| Compound | Symmetry | System | Functional | Remark | Result |
|---|---|---|---|---|---|
| Ni₇PdCu₄Sn₄ | Pmmm | - | DFT-PBEsol | - | volume 13.1 Å³ per atom |
| Sc₂BiSbTe₆ | P1 | - | rVV10 | - | calculated widest gap near the Fermi level 0.702 eV; calculated gap between filled and empty levels 0.702 eV |
| BaAg₂HfSe₄ | I222 | (001) facet, t_film = 4.2 Å | rMS-RPBEl | - | ionization potential 5.52 eV |
| CaHgBr₂ | R3̄m | (112̄0) facet, t_film = 6.2 Å | MS-PBEl | - | electron affinity 1.79 eV |
| ZrTiSnS6 | - | Br substituting for S (site 1 of 2) in a sheet, 1 in 24 | DFT (r2SCAN) | - | largest spin moment on one atom 0.144 μB |
| LaIrGa₃ | I4mm | (100) facet, t_film = 6.4 Å | BLYP | doubtful | density of states within about 0.2 eV of the Fermi level 0.724 states/eV per atom |
| MnFePd₂Ni₄ | P4/mmm | +0.5% biaxial strain in the (001) plane | DFT (r2SCAN) | doubtful: the average over energy may be far from the value at the Fermi level itself, and can even change the other way | spin polarisation near the Fermi level -44.76 % |
| NaFeGe₂O₆ | C2/c | - | hybrid DFT (HSE06) | not the ground state | net moment 0.50 μB per atom |
| Ir2CuO6 | P42/mnm | F substituting for O (site 1 of 2), 1 in 24 | PBEsol+DMFT | - | largest lasting moment of a d shell in the paramagnet 0.522 μB; largest instantaneous moment of a d shell 0.952 μB |
| Mg3Cd4Se2Te5 | P1 | Ga substituting for Cd (site 1 of 4), 1 in 8 | MS1 | - | calculated widest gap near the Fermi level 1.230 eV; calculated gap between filled and empty levels 0.000 eV |
| HfNi₃Zn₂ | P3̄m1 | (101̄0) facet, t_film = 10.8 Å | DFT-PBEsol | - | work function 4.00 eV |
| Ag2CuAl2 | R-3m | - | hybrid DFT (HSE06) | doubtful: it includes the strain energy of another functional's geometry | energy of formation -0.05 eV per atom |
| Ge3Si2 | Imm2 | Al substituting for Si (site 2 of 4), 1 in 20 | DFT (r2SCAN) | - | lattice constant a 3.945 Å; lattice constant b 3.949 Å; lattice constant c 27.89 Å; mean distance from the doped site to its 4 nearest neighbours 2.448 Å; change in volume per atom 0.480 % |
| AlB₂N₃ | Pm | neutral N self-interstitial, supercell size: 48 atoms | DSH | - | calculated gap between filled and empty levels 3.817 eV; net spin moment of the cell 1 μB; largest spin moment on one atom 0.448 μB |
| tetragonal SrMoO₄ | - | substitutional Ag impurity at the Sr site, 1/4 substitution | DFT (r2SCAN) | - | lattice constant a 5.389 Å; lattice constant c 11.75 Å; mean distance from the doped site to its 8 nearest neighbours 2.547 Å; change in volume per atom -2.833 % |
| ZrPd₂Al₅ | I4/mmm | (100) facet, t_film = 10.2 Å | hybrid DFT (HSE06) | doubtful: it includes the strain energy of another functional's geometry | surface energy 1.72 J/m² |
| Sr₂Pt₂In | C2/c | (100) facet, t_film = 19.9 Å | DFT-PBEsol | - | surface energy 0.91 J/m² |
| Ca₂BiAs | P4/mmm | - | DFT (r2SCAN) | - | volume 27.0 Å³ per atom |
| BaOs4Sb12 | Im-3 | - | DFT (LDA) | - | density of states within about 0.4 eV of the Fermi level 0.736 states/eV per atom |
| BaTlAs | P3m1 | substitutional Zn impurity at the Tl site, 1/9 substitution | DFT-PBEsol | - | substitution energy 0.58 eV |
| Ru3CuNiAl5 | Pm | - | DFT (r2SCAN) | - | density of states within about 0.4 eV of the Fermi level 0.261 states/eV per atom |
| Nb₂Tl₅S₄Br₉ | Immm | substitutional I impurity at the Br site (site 1 of 3), with 11.1% iodine | hybrid DFT (HSE06) | - | lattice constant a 7.431 Å; lattice constant b 10.33 Å; lattice constant c 16.46 Å; mean distance from the doped site to its 6 nearest neighbours 3.680 Å; change in volume per atom 2.183 % |
| Cu₂GeTe₃ | Cc | substitutional Bi impurity at the Ge site, 1/6 substitution | DFT-PBEsol | - | density of states within about 0.4 eV of the Fermi level 0.305 states/eV per atom |
| Sr₃Zn₃Ga | P1̄ | (001) facet, t_film = 14.6 Å | rev-vdW-DF2 | - | density of states within about 0.2 eV of the Fermi level 0.711 states/eV per atom |
| Cs₂HOCl | P2₁/m | (010) facet, t_film = 9.3 Å | WC | - | calculated band gap 3.37 eV |
| AlSiP | P3m1 | substitutional Ga impurity at the Al site (next to 3 P and 1 Si), 1/18 substitution | DFT-PBEsol | - | substitution energy 0.20 eV |
| Cs₂PtF₄Cl₂ | I4/mmm | (100) facet, t_film = 3.5 Å | hybrid DFT (HSE06) | - | ionization potential 7.55 eV |
| Hf₂TaS₃Te₃ | - | 2D form | r2SCAN+D3(BJ) | - | density of states within about 0.4 eV of the Fermi level 0.397 states/eV per atom |
| SrRu2IrGa4 | R-3m | neutral Ir vacancy, 32-atom cell, from the pure elements | DFT (r2SCAN) | - | defect formation energy 0.90 eV |
| Sr₃Au₂Sn | P4/mmm | (110) facet, t_film = 5.4 Å | DFT (r2SCAN) | - | work function 2.39 eV |
| HfTaGe | P4/nmm | (001) surface, 22.2 Å film | optB88-vdW | - | density of states within about 0.2 eV of the Fermi level 0.777 states/eV per atom |
| Ca₂LaCu | P4mm | - | DFT-PBEsol | - | energy of formation 0.00 eV per atom |